Computed values

PBE predicts that the (11-20) face of trigonal ordered Mg0.5Cd0.25Zn0.25O (#156) (8.4 Å film) has a calculated band gap of 1.59 eV.